Calculated properties

At the r²SCAN+rVV10 level, PaHS2 (R3m) shows an electron density of states mass of 11 m_e, an effective density of conduction states at 300 K of 9.6e+20 per cm³, a distance to the next conduction band of 0.27 eV, a hole mass of 1.3 m_e, a hole density of states mass of 5.2 m_e and an effective density of valence states at 300 K of 3e+20 per cm³.
According to r²SCAN+rVV10, Na₂CdPaSe₄ (P2/m) has an energy of formation of -1.33 eV per atom.
According to r²SCAN, Ba2Au3Zn4Al (P-4m2) has a field gradient Vzz (Ba) of 0.80 ×10²¹ V/m², a field gradient's asymmetry (Ba) of 0.36, a quadrupole coupling size (Ba) of 4.54 MHz, a highest NQR line (Ba) of 2.32 MHz, a field gradient Vzz (Al) of -1.93 ×10²¹ V/m² and a field gradient's asymmetry (Al) of 0.00.
According to r²SCAN, Cs₂TiF₇ (C2/c) has an energy of formation of -3.11 eV per atom.
At the r²SCAN level, Ca₃Pa₂MgP₆ (C2/m) shows a volume of 23.4 Å³ per atom.
According to r²SCAN+rVV10, CsK₂Ag₂Cl₇ (I4/mmm) has a states at the Fermi level of 0.19 per eV per atom.
At the r²SCAN level, ScMgZr2N (P4/mmm) shows a volume of 18.3 Å³ per atom.
According to r²SCAN shifted to the HSE06 gap, BaSrPuN₃ (C2/c) has a refractive index at long wavelengths of 2.82, an electronic permittivity of 7.95, a refractive index at 589 nm of 2.63, a birefringence at long wavelengths of 0.671, a birefringence at 589 nm of 0.230 and an onset of direct absorption at 1 per μm of 1.24 eV.